{"compound": "free-standing graphene with a divacancy rebuilt as three pentagons and three heptagons", "system": "supercell of the sheet containing 70 atoms", "method": "r²SCAN+rVV10", "net spin magnetic moment μ_s [μ_B]": 0.00, "radius of the widest straight channel through the sheet (to the nuclei) [Å]": 1.59, "out-of-plane buckling [Å]": 0.00}
{"compound": "a Si dangling bond (backed by three O) near the interface of SiO2 on Si0.75Ge0.25(110) strained to Si", "system": "4.3 Å into the amorphous SiO2 from interface 2, total charge 0, reaction: Si-H + HCl → Si-Cl + H2", "method": "RPBE + transition-state theory with a kT/h prefactor", "remark": "one path at one site in one model; not checked against measurements", "log10 of the backward rate constant in s⁻¹, including ZPE correction, at 125 °C": -18.9, "log10 of the backward rate constant in s⁻¹, including ZPE correction, at 400 °C": -5.6}